DFT results

transition-state theory on rev-vdW-DF2//r2SCAN+rVV10 predicts that the reaction OH* + Si(OH)(OtBu)3 → C12H27O4Si* + H2O (Si(OH)(OtBu)3 = tris(tert-butoxy)(hydroxy)silane) on methylated amorphous SiO2 (a model of SiOCH), with 2.8 Si-CH3 and 1.4 OH per nm² (1.45 nm² cell, gas at 10 Pa) (remark: this method missed its lab check on sticking probabilities; one patch of a glass that a learned potential made; the slab may have a lower form; with estimated vibrations) has a log10 of the net rate per site in s⁻¹, ignoring competing reactions (150 °C) of -9.6, a log10 of the net rate per site in s⁻¹, ignoring competing reactions (250 °C) of -8.6, a log10 of the net rate per site in s⁻¹, ignoring competing reactions (350 °C) of -7.9 and a log10 of the net rate per site in s⁻¹, ignoring competing reactions (450 °C) of -7.4. LAK on r2SCAN geometries gives an O atom (bonded to 2 Ga and 1 Zn; 2.92 Å from the defect) at interstitial H (charge -1; as H on metal; nearest metals Zn at 1.7 Å, Zn at 1.8 Å, Zn at 1.9 Å, Ga at 3.1 Å and Ga at 3.5 Å) in gallium zinc oxide (amorphous, 2 Ga per 1 Zn) (remark: such values missed their lab check; a learned potential made the glass; usually not the lowest form at this charge; includes a lasting rearrangement of the glass) a quadrupole coupling C_Q of ¹⁷O of 4.28 MHz. r2SCAN+rVV10 predicts that Co cluster with 6 atoms on Cu(111) (energetically preferred flat adsorption geometry) has a shortest Co-Co distance within the cluster of 2.34 Å, a shortest distance to a surface Cu atom of 2.41 Å, a net Bader charge on the cluster of 0.54 e, a net Hirshfeld spin moment on the cluster of 12.1 μB and an adhesion energy against the free cluster frozen in this shape (positive if bound) of 10.41 eV. r2SCAN predicts that HfO₂:Zr (Pca2₁, Zr on 75% of cation sites) (unstressed, a single quasi-random Zr₂₄Hf₈O₆₄ supercell, uniform P reversal in which polar and spacer layers trade places) (remark: not checked against measurements; another path to the same state is lower) has a switching barrier of 74.3 meV per formula unit.